DFT results

When the removal of one surface atom as PBr3(g) on bare InP(110) following bromine adsorption, 12.2 × 10¹⁴ cm⁻² Br added (1.47 nm² cell) is calculated with RPBE//r2SCAN+rVV10 (remark: not checked against measurements; a rebuilt layer, which a real surface needn't reach; an upper bound), the lowest-energy removal cost among the sites examined, any ligands taken off the surface is 1.52 eV.
We ran HSE06 on r2SCAN+rVV10 geometries on AlN in the NaCl (B1) structure containing 4.17% strontium and 4.17% silicon on the metal sites (stress-free, one quasi-random Al44Sr2Si2N48 cell) (remark: this method missed its lab check) and found that its theoretical band gap Eg (counting any defect levels) is 4.86 eV.
When polar orthorhombic (Pca21) HfO2 with Be on 3.12% of the cation sites and compensating vacancies on 1.56% of the O sites ((001) film at -2% biaxial strain, one quasi-random Hf31BeO63 cell, uniform polarization reversal with oxygen crossing the cation planes, through Pbcm) is calculated with HSE06 on r2SCAN+rVV10 geometries (remark: not checked against measurements), the ferroelectric switching barrier is 167.7 meV per formula unit.
We ran r2SCAN+rVV10 on rev-vdW-DF2 geometries on an ordered monolayer of the carboxylic acid C7H5F9O2 (R-COOH → RCOO* + H*, R = 1H,1H,2H,2H-perfluorohexyl, H* on a surface anion) on clean monoclinic HfO2(001) (1.9 molecules per nm², 1 per cell) (remark: not checked against measurements; the surface may rebuild to a lower form; includes a rearrangement of the surface) and found that its ΔE_rxn per molecule (vs uncoated surface + gas, negative if favourable) is -3.73 eV.
We ran B3LYP-D4/C-PCM with no outer waters on aqueous [Ba(C2H5O7P2)(H2O)6]⁻ (distorted dodecahedral, singlet, ligand bound by 2 phosphoryl O, protonated at alcohol O and phosphoryl O; ligand, in any protonation state: 1-hydroxyethane-1,1-diphosphonate) and found that its minimum Ba–O_phosphoryl distance is 2.697 Å, its d_max(Ba–O_phosphoryl) is 2.733 Å, its shortest barium–water bond length is 2.815 Å and its longest Ba–water bond distance is 2.938 Å.
We ran PBEsol on the band of the C-H stretch of CH bonded to two C and Co (5 modes per cell) at the reacting site after the step CoCp(CO)2 → Co(C5H5)(CO)* + CO* on clean Rh(111) (1.0 nm² cell) (remark: the product may have lower forms) and found that its mean length of the bonds involved in the stretch is 1.091 Å.
We ran RPBE//rev-vdW-DF2 on the reaction Si2H6* → 2 SiH3* on Ni/Si-terminated NiSi(111) precovered with 1.9 acac per nm² (1.54 nm² cell, acac: acetylacetonate) (remark: the path may rise further; only an estimate, as no saddle converged) and found that its ETS − E(separately adsorbed products) is 1.80 eV and its saddle-point energy with respect to the gaseous reactant is 1.16 eV.
When the Mg-Hf pair (Mg(In)–Hf(In)) in bixbyite In2O3 (charge +1, spin 1/2, on the In site with 6 O at a mean 2.18 Å and the In site with 6 O at a mean 2.19 Å, about C1 symmetry, nucleus: In with 6 O at 2.12 to 2.32 Å, 4.82 Å from the atom with the most spin) is calculated with DD-PBE0 on HSE06 geometries, the NQCC of ¹¹⁵In is -93.0 MHz and the spin-up minus spin-down electron count in the atom's Voronoi cell is 0.000 electrons.
We ran r2SCAN on N/Cl anion-codoped Pca21 ZrO2, N on 3.12% and Cl on 3.12% of the anion sublattice (stress-free, Zr32O60N2Cl2 cell, uniform polarization reversal through the tetragonal structure) (remark: the same calculation in r2SCAN+rVV10 missed its lab check; real films switch at far lower fields) and found that its intrinsic Ec from the steepest slope of the path (forward) is 9.9 MV/cm and its theoretical intrinsic coercivity from the steepest slope of the polarization-reversal path, backward is 10.5 MV/cm.
When the Co-C pair (Co(i)–C(Si)) in diamond cubic Si (in its lowest form at each charge) is calculated with DD-r2SCAN (remark: the pair may not be bound), the P_min (q = +1, EF at VBM), lowest principal value of the elastic dipole tensor Pij (P > 0 for expansion) is -12.6 eV, the P2 (principal elastic dipole components ordered P1 ≤ P2 ≤ P3, positive = expansive), q = +1, EF = E_VBM is -12.4 eV and the largest elastic dipole eigenvalue at charge +1, Fermi energy at the valence-band maximum (positive if the lattice expands) is -11.5 eV.
When an O atom (neighbours Zn at 1.95 Å (which has 4 O), Zn at 2.02 Å (4 O), In at 2.14 Å (5 O), In at 2.35 Å (5 O)) in amorphous In-Ga-Zn oxide (In:Ga:Zn = 2:1:3) (defect-free, quenched sample 2, 1 eV broadening, energy scale calibrated to ZnO's measured peak) is calculated with LAK with a full core hole on r2SCAN geometries (remark: not checked against measurements; a learned potential made the glass), the O K-edge XAS peak cross-section (1st of 2 peaks) is 1.19 Mb and the absolute height of the 2nd of 2 peaks in the oxygen K-edge absorption spectrum is 0.51 Mb.
We ran r2SCAN on S diffusion along the coincidence-site-lattice interface between Rh(111) and O-terminated α-quartz SiO2(0001) (matched at 13:4 surface cells, rotated by 13.9°, SiO2 strained by -1.5% and -1.5%) (remark: this method missed its lab check; an idealized interface) and found that its diffusion activation energy along [-101], including any defect formation is 1.63 eV, its diffusion activation energy along [1-21], including any defect formation is 1.63 eV, its activation energy difference relative to bulk diffusion, along the easiest direction is -0.55 eV and its Qgb,min − Q_bulk + E_seg is -2.50 eV.
We ran r2SCAN ΔSCF on HSE06 geometries on an added O atom (bonded to 2 Al at 1.78 to 1.84 Å and 1 In at 2.12 Å; 0.3 Å into the amorphous Al2O3 from the interface) at interstitial O (charge -2; 0.3 Å into the amorphous Al2O3 from the interface) in a stack of amorphous Al2O3 on amorphous InGaZn4O7 (remark: atoms' shifts narrowly missed their lab check; one small model of the interface; includes a wider rearrangement of the stack; atoms move off their sites) and found that its EB − ⟨EB⟩ for O 1s (average taken inside the amorphous Al2O3 without the defect) is -0.36 eV.
We ran LAK on r2SCAN geometries on a Zn atom (bonded to 4 O; 2.79 Å from the defect) at interstitial H (charge +1; as a hydroxyl; nearest metals Ga at 2.4 Å, Ga at 2.5 Å, Zn at 2.8 Å, Zn at 2.8 Å and Ga at 3.0 Å) in amorphous Ga-Zn oxide (Ga:Zn = 1:1) (remark: such values missed their lab check; a learned potential made the glass) and found that its C_Q (e²qQ/h) of ⁶⁷Zn is 24.0 MHz.
When an O atom (bonded to 4 In at 2.19 to 2.34 Å) in a-In-Zn-O (cation ratio In:Zn = 5:1) (defect-free, quenched sample 4) is calculated with LAK on r2SCAN geometries (remark: such values missed their lab check; a learned potential made the glass), the C_Q (e²qQ/h) of ¹⁷O is 1.99 MHz.
We ran HSE06 on the vacancy-Mg pair (Va(C)–Mg(Si)) in 4H-SiC (in its lowest form at each charge) (remark: not checked against measurements) and found that its charge-state transition level (0/-) referenced to the VBM is 2.25 eV, its pressure derivative of the (0/-1) level position above the valence-band maximum is 1 meV/GPa and its linear pressure coefficient of E_CBM − ε(0/-1) is 1 meV/GPa.